Relaxed structures from a DFT study of an O vacancy near the interface of Al2SiO5 on GaN(0001)

They can include metastable forms and reference structures, such as a clean host or a free molecule. Learned potentials proposed many of the starting structures, and made any amorphous part.

A periodic cell (Al60Ga150H8N150O151Si30, charge +1, net moment 1 μB), relaxed in HSE06:
549
Lattice="11.037 11.47 0 -11.92 11.47 0 0.5053 -0.5656 23.5528" pbc="T T T"
N -10.492 10.139 0.048
N -8.339 12.398 0.042
N 3.137 12.397 0.042
N 0.469 1.668 0.077
N 2.697 3.967 0.101
N -3.41 5.554 0.085
N -1.203 7.85 0.077
N -4.249 8.605 0.055
N 7.228 8.607 0.063
N 0.985 10.14 0.058
N -2.106 10.873 0.085
N 9.373 10.875 0.085
N 0.016 13.136 0.065
N 2.246 15.436 0.095
N -3.852 17.025 0.085
N -1.646 19.321 0.072
Ga -3.47 12.199 0.49
Ga 8.01 12.199 0.5
Ga -6.54 12.962 0.499
Ga 4.935 12.971 0.497
Ga 3.187 19.007 0.539
Ga 1.416 5.298 0.641
Ga -1.61 6.008 0.621
Ga -4.794 6.824 0.627
Ga 3.632 7.532 0.552
Ga -5.635 9.836 0.565
Ga 5.84 9.836 0.577
Ga -8.671 10.561 0.601
Ga 2.809 10.559 0.607
Ga -4.352 15.204 0.55
Ga 7.124 15.205 0.551
Ga -7.411 15.985 0.591
Ga 4.062 15.988 0.577
Ga 0.975 16.774 0.639
Ga -2.057 17.484 0.628
Ga -5.231 18.295 0.639
Ga -0.797 3.007 0.656
Ga 0.579 8.334 0.67
Ga -2.55 9.084 0.732
Ga -11.818 11.383 0.724
Ga -0.342 11.384 0.727
Ga -9.677 13.668 0.704
Ga 1.792 13.665 0.696
Ga -1.245 14.473 0.652
Ga 0.138 19.804 0.66
Ga -2.991 20.556 0.732
N -3.885 3.74 2.519
N -7.868 7.561 2.535
N 3.616 7.559 2.549
N -5.635 9.88 2.532
N 5.843 9.88 2.542
N -3.454 12.159 2.478
N 8.024 12.16 2.484
N -6.525 12.914 2.482
N 4.951 12.917 2.482
N -4.325 15.208 2.519
N -0.792 2.982 2.601
N 1.427 5.295 2.594
N -1.655 6.04 2.579
N -4.761 6.809 2.585
N 0.56 8.332 2.603
N -2.535 9.099 2.648
N -8.726 10.618 2.561
N 2.754 10.617 2.569
N -11.829 11.379 2.64
N -0.35 11.378 2.645
N -9.628 13.664 2.627
N 1.844 13.662 2.621
N -1.237 14.448 2.598
N -7.409 15.967 2.563
N 4.065 15.967 2.551
N 0.98 16.765 2.589
N -2.101 17.509 2.582
N -5.201 18.278 2.595
N 0.115 19.802 2.593
N -2.978 20.57 2.648
Ga -2.573 2.469 3.175
Ga 2.752 3.998 3.204
Ga -0.337 4.769 3.22
Ga -3.436 5.525 3.183
Ga -6.538 6.286 3.169
Ga 4.945 6.285 3.184
Ga 1.884 7.062 3.244
Ga -1.207 7.816 3.239
Ga -4.327 8.591 3.207
Ga 7.152 8.591 3.214
Ga -7.402 9.338 3.176
Ga 4.077 9.338 3.187
Ga -10.48 10.114 3.237
Ga 1 10.115 3.245
Ga -2.134 10.899 3.229
Ga 9.345 10.899 3.227
Ga -5.207 11.656 3.171
Ga 6.27 11.659 3.172
Ga -8.276 12.393 3.199
Ga 3.2 12.396 3.2
Ga -3.015 13.935 3.178
Ga -6.088 14.695 3.169
Ga 5.387 14.7 3.163
Ga 2.306 15.467 3.195
Ga -0.783 16.234 3.219
Ga -3.879 16.991 3.191
Ga 1.438 18.532 3.235
Ga -1.65 19.286 3.238
Ga 0.525 1.701 3.252
Ga 0.081 13.171 3.256
N -2.556 2.464 5.133
N -3.428 5.523 5.143
N -6.533 6.285 5.129
N 4.95 6.285 5.148
N -7.407 9.345 5.142
N -5.199 11.648 5.135
N 6.278 11.651 5.136
N -3 13.927 5.136
N -6.085 14.695 5.131
N 5.391 14.699 5.126
N 0.537 1.694 5.197
N 2.749 3.989 5.167
N -0.331 4.761 5.169
N 1.876 7.061 5.194
N -1.205 7.827 5.188
N -4.32 8.589 5.162
N 7.156 8.588 5.168
N 4.073 9.347 5.157
N -10.493 10.117 5.184
N 0.989 10.118 5.196
N -2.115 10.888 5.179
N 9.362 10.89 5.173
N -8.286 12.397 5.159
N 3.19 12.399 5.161
N 0.093 13.162 5.204
N 2.3 15.456 5.156
N -0.782 16.223 5.167
N -3.875 16.986 5.15
N 1.424 18.528 5.181
N -1.655 19.293 5.185
Ga 0.094 -0.093 5.824
Ga 2.312 2.205 5.804
Ga -0.792 2.977 5.782
Ga -3.881 3.737 5.765
Ga 4.518 4.504 5.784
Ga 1.436 5.271 5.8
Ga -1.661 6.036 5.78
Ga -4.773 6.793 5.762
Ga 6.713 6.793 5.777
Ga -7.837 7.56 5.79
Ga 3.651 7.563 5.807
Ga 0.561 8.338 5.834
Ga -2.551 9.095 5.796
Ga 8.925 9.098 5.794
Ga -5.65 9.862 5.784
Ga 5.833 9.866 5.791
Ga -8.725 10.613 5.811
Ga 2.757 10.618 5.821
Ga -0.347 11.376 5.834
Ga -3.44 12.157 5.801
Ga 8.041 12.16 5.793
Ga -6.525 12.92 5.781
Ga 4.951 12.924 5.779
Ga 1.868 13.677 5.809
Ga -1.24 14.441 5.795
Ga -4.322 15.199 5.776
Ga 4.067 15.978 5.77
Ga 0.986 16.736 5.792
Ga -2.107 17.5 5.783
Ga 0.112 19.808 5.826
N -0.781 2.981 7.733
N -3.877 3.734 7.722
N 4.517 4.503 7.748
N -1.645 6.04 7.729
N -4.777 6.786 7.715
N 6.712 6.786 7.735
N -7.838 7.55 7.737
N 8.931 9.094 7.747
N -5.653 9.857 7.742
N 8.056 12.16 7.744
N -6.534 12.924 7.734
N 4.942 12.93 7.73
N -1.236 14.435 7.75
N -4.319 15.188 7.731
N 4.059 15.978 7.727
N 0.986 16.736 7.741
N -2.1 17.498 7.729
N 0.088 -0.098 7.789
N 2.306 2.199 7.773
N 1.444 5.276 7.755
N 3.663 7.556 7.766
N 0.584 8.348 7.796
N -2.539 9.085 7.753
N 5.833 9.868 7.75
N -8.734 10.607 7.777
N 2.751 10.612 7.792
N -0.351 11.364 7.804
N -3.428 12.15 7.755
N 1.862 13.668 7.781
N 0.121 19.823 7.78
Ga -3.427 5.534 8.309
Ga -4.32 8.565 8.343
Ga -5.207 11.652 8.345
Ga 6.279 11.669 8.345
Ga -3.872 16.977 8.333
Ga 0.521 1.695 8.377
Ga -2.54 2.477 8.368
Ga 2.758 3.993 8.38
Ga -0.324 4.759 8.351
Ga -6.536 6.277 8.401
Ga 4.964 6.27 8.414
Ga 1.907 7.053 8.396
Ga -1.191 7.821 8.37
Ga 7.163 8.573 8.358
Ga -7.416 9.314 8.407
Ga 4.079 9.334 8.42
Ga -2.132 10.862 8.423
Ga 9.35 10.868 8.418
Ga -8.28 12.384 8.393
Ga 3.2 12.393 8.407
Ga 0.08 13.162 8.389
Ga -2.996 13.935 8.405
Ga -6.082 14.703 8.387
Ga 5.381 14.718 8.357
Ga 2.307 15.471 8.384
Ga -0.775 16.22 8.354
Ga 1.441 18.52 8.38
Ga -1.653 19.287 8.358
Ga -10.492 10.134 8.464
Ga 0.997 10.131 8.475
N -3.399 5.552 10.242
N 0.499 1.698 10.337
N -2.522 2.502 10.33
N -0.3 4.762 10.307
N -1.131 7.808 10.318
N -4.325 8.545 10.279
N 7.152 8.558 10.297
N -5.22 11.667 10.279
N 6.275 11.7 10.275
N -6.1 14.703 10.345
N 5.375 14.737 10.307
N -0.765 16.209 10.306
N -3.856 16.977 10.263
N 1.441 18.515 10.312
N -1.623 19.272 10.293
N 2.742 3.988 10.352
N 4.971 6.236 10.415
N 1.946 7.044 10.358
N -7.416 9.277 10.36
N 4.083 9.307 10.385
N -2.171 10.845 10.405
N 9.31 10.865 10.395
N -8.287 12.374 10.359
N 3.2 12.386 10.382
N 0.066 13.151 10.355
N -2.979 13.928 10.377
N 2.292 15.47 10.354
N 4.496 17.726 10.37
N -10.503 10.171 10.487
N 0.992 10.157 10.504
Ga -3.877 3.796 10.846
Ga -1.64 6.04 10.85
Ga -5.639 9.845 10.842
Ga -2.101 17.494 10.842
Ga 2.28 2.183 10.86
Ga 1.444 5.28 10.941
Ga -4.761 6.771 10.903
Ga 6.775 6.765 10.903
Ga 5.873 9.888 10.883
Ga -6.525 12.913 10.928
Ga 4.964 12.942 10.934
Ga 1.844 13.672 10.882
Ga 0.976 16.761 10.944
Ga 0.126 19.788 10.925
Ga -0.771 3.011 10.971
Ga 4.499 4.454 11.027
Ga 0.621 8.313 10.969
Ga -2.563 9.005 10.984
Ga 8.921 9.026 11.003
Ga -0.432 11.397 11.025
Ga 11.041 11.418 11.039
Ga -3.496 12.162 10.976
Ga 8.008 12.198 10.956
Ga -1.227 14.458 10.968
Ga 4.049 15.971 11.033
Ga 3.69 7.535 11.059
Ga -8.658 10.583 11.089
Ga 2.825 10.604 11.122
Ga -4.319 15.225 11.065
Ga 3.176 18.979 11.108
H -2.473 8.629 12.466
H -2.903 20.162 12.492
O -5.404 10.186 12.587
O 5.966 10.256 12.617
O 2.208 2.056 12.722
O -3.908 3.854 12.696
O -1.655 5.702 12.704
O -4.613 6.444 12.705
O 1.778 13.566 12.748
O -2.177 17.151 12.686
O 0.463 19.651 12.741
O 6.877 6.566 12.774
O 1.157 8.164 12.787
O -8.062 10.48 12.835
O 7.886 12.591 12.812
O -6.561 13.11 12.822
O 4.998 13.308 12.793
O 0.691 16.913 12.837
O -0.419 0.46 12.864
O -0.338 3.213 12.872
O 4.117 4.085 12.912
O 1.255 5.494 12.853
O 3.285 10.468 12.9
O -0.834 11.832 12.885
O -3.657 12.37 12.881
O -0.85 14.612 12.875
O 3.692 15.646 12.906
O 3.049 18.559 12.891
O 3.811 7.14 13.013
Al 6.656 13.757 13.403
Al 0.599 1.806 13.51
Al -0.291 4.878 13.479
Al -3.258 5.428 13.498
Al 0.16 13.251 13.504
Al -0.833 16.293 13.456
Al -8.126 13.666 13.586
Al 3.412 13.739 13.597
Al -3.591 17.522 13.749
Al 2.211 6.687 13.802
Al 5.508 7.092 13.83
Al -5.143 12.731 13.812
Al 1.613 18.14 13.763
Al -2.364 11.58 13.864
Al 9.061 11.724 13.881
O -3.287 9.996 14.032
O 8.119 10.18 13.998
Si -4.943 9.943 14.057
Si 6.453 10.012 14.096
Si 0.629 8.809 14.193
Si 0.107 20.353 14.155
Al -5.103 7.018 14.335
Si -8.482 10.767 14.346
O -0.924 8.781 14.392
O 1.319 10.234 14.444
Si 2.86 10.836 14.392
Si 3.78 16.268 14.431
O -1.327 20.926 14.377
Si 4.219 4.666 14.455
O -9.928 10.082 14.463
O 6.003 8.541 14.582
O -8.448 12.328 14.647
O 5.442 5.613 14.747
O -3.333 7.009 14.654
O -5.508 8.632 14.745
O 2.998 12.404 14.662
O -3.127 18.796 14.739
O -3.387 16.143 14.843
O 5.065 17.089 14.842
O -2.689 4.476 14.869
Al -2.558 8.564 14.879
Al 9.04 8.963 14.932
O -5.421 11.267 14.938
O -4.872 13.909 15.008
O 0.507 18.978 15.024
O 2.912 5.47 15.085
O 1.242 7.558 15.111
O 6.641 13.873 15.073
O -7.88 14.659 15.142
O 3.618 14.754 15.126
O 2.447 17.004 15.075
O 0.831 1.739 15.174
O 5.997 11.102 15.164
O 0.267 13.147 15.178
O -0.836 16.651 15.229
O -0.26 5.288 15.256
O -2.299 12.174 15.437
O 9.28 12.345 15.447
O -7.77 10.293 15.819
O 3.527 10.293 15.84
Si -1.687 4.778 16.022
Si -2.293 16.233 15.969
Al 0.129 6.764 16.445
O -2.759 9.25 16.412
Al -0.453 18.191 16.431
O 8.77 9.611 16.463
Si -5.239 13.946 16.542
Al 1.091 0.842 16.561
Al -6.262 11.116 16.62
Al 0.635 12.326 16.587
Si 6.219 13.918 16.571
Al 5.175 11.094 16.666
Al 3.202 13.864 16.719
O -1.937 14.794 16.725
O -10.672 10.591 16.816
O -6.584 12.983 16.784
O 4.864 12.981 16.825
Al -8.293 13.871 16.778
O -1.34 3.406 16.863
O -1.769 6.134 16.945
O 0.776 10.607 16.887
O 1.261 14.987 16.897
Al 2.277 16.499 16.938
O 1.795 3.51 17.003
Al 2.789 5.051 16.999
Al -2.441 12.862 16.959
Al 9.054 12.882 17.024
O -2.23 17.509 17.012
O -5.312 15.382 17.202
O 6.099 15.365 17.208
Al -8.78 10.627 17.35
O -9.203 12.441 17.299
O 2.252 12.472 17.308
O -0.793 19.648 17.342
O 1.472 6.186 17.441
O -0.299 8.175 17.374
Al 2.652 10.655 17.395
O 0.977 17.661 17.377
O -4.153 13.094 17.491
O 7.33 13.115 17.522
O -4.93 10.174 17.645
Al -0.301 14.744 17.574
Al 0.25 3.253 17.723
O 4.036 3.888 17.738
O 3.885 6.603 17.697
O -4.775 6.754 17.7
O 3.505 15.339 17.746
O 3.424 18.071 17.678
O 6.704 6.763 17.771
Si -3.313 9.722 17.797
O 6.539 10.159 17.796
O -0.656 12.885 17.833
O -0.146 1.406 17.87
Si 8.168 9.8 17.884
Si -0.049 20.911 17.901
Si 0.396 9.445 17.971
O -9.455 9.046 18.128
Al -3.063 6.733 18.215
O 2.022 9.07 18.202
O -7.236 10.822 18.186
O 4.207 10.803 18.211
O -2.569 11.204 18.221
Al -3.501 18.2 18.243
O 8.878 11.3 18.371
Al 1.938 18.78 18.418
Si -6.169 6.889 18.487
Si 5.312 6.897 18.538
Al 2.421 7.341 18.469
Al 5.068 15.54 18.594
Al -6.338 15.568 18.599
O -3.082 8.457 18.787
O 8.458 8.461 18.752
O -0.69 15.604 19.015
O -0.663 21.698 19.136
O -0.148 4.112 19.176
O -6.467 8.316 19.204
Al -6.011 10.061 19.177
Al 5.425 10.062 19.232
O -0.252 10.221 19.192
Al -1.187 11.648 19.232
O -2.631 5.327 19.261
O 4.945 8.305 19.266
Al 10.342 11.661 19.269
O -3.145 16.788 19.315
O -2.304 2.564 19.432
Al -4.395 13.188 19.372
Al 7.108 13.201 19.393
O -2.787 14.02 19.451
O 4.92 17.059 19.531
O 5.354 5.583 19.565
O -5.73 14.28 19.625
O 5.757 14.293 19.636
Si -2.181 15.57 19.638
Si -1.708 4.102 19.661
O -4.822 11.52 19.93
O 6.6 11.572 20.003
O 1.616 18.429 20.032
O 2.069 6.965 20.065
O -0.776 0.928 20.918
O -1.239 12.384 20.885
O -6.137 10.019 21.054
O 5.334 10.005 21.09
O 1.426 2.573 21.327
O -1.353 3.827 21.291
O 2.322 4.731 21.329
O -2.092 7.312 21.311
O -3.451 9.846 21.346
O 8.011 9.843 21.34
O -10.192 11.096 21.31
O 1.292 11.099 21.317
O -4.276 13.419 21.334
O 7.237 13.479 21.335
O 0.966 14.051 21.329
O -1.762 15.279 21.252
O 1.871 16.207 21.325
O -2.541 18.789 21.312
O -5.142 7.506 21.355
O 6.341 7.489 21.36
O -8.566 9.036 21.372
O 2.915 9.039 21.39
O -7.315 14.078 21.418
O 4.164 14.119 21.411
Al -2.034 2.157 21.547
Al -5.828 5.885 21.501
Al 5.655 5.869 21.522
O 0.297 6.039 21.494
Si 2.402 6.36 21.515
O 4.039 6.679 21.526
O 0.224 8.656 21.468
Si -4.735 10.792 21.465
Si 6.732 10.794 21.488
Al -2.492 13.619 21.514
Si -5.688 14.394 21.52
Si 5.799 14.421 21.501
O -5.243 15.937 21.503
O 6.244 15.966 21.495
O -0.159 17.505 21.481
Si 1.961 17.839 21.487
O 3.596 18.164 21.495
O -0.222 20.124 21.459
Al 0.464 4.239 21.589
Al -6.881 8.449 21.557
Al 4.593 8.431 21.564
Al 0.02 15.713 21.631
Al -3.559 8.133 21.711
Al 7.913 8.134 21.722
Al 0.84 1.001 21.778
Al 3.052 3.212 21.809
Si -9.97 9.593 21.826
Si 1.51 9.596 21.838
Al 0.381 12.468 21.76
Al 2.602 14.688 21.802
Si -0.609 7.323 21.875
Si -1.056 18.793 21.869
H -2.944 5.001 22.62
H -1.591 10.224 22.622
H 9.886 10.228 22.621
H -7.888 11.837 22.576
H 3.587 11.827 22.576
H -3.387 16.478 22.619
N -4.752 11.125 23.244
N 6.727 11.129 23.258
N -2.015 1.936 23.439
N 2.309 6.525 23.39
N -2.461 13.408 23.417
N -5.608 14.158 23.422
N 5.87 14.164 23.412
N 1.866 17.999 23.372
N 0.21 4.174 23.528
N -6.015 5.721 23.531
N 5.471 5.715 23.545
N -6.857 8.746 23.506
N 4.621 8.739 23.519
N -0.239 15.647 23.542
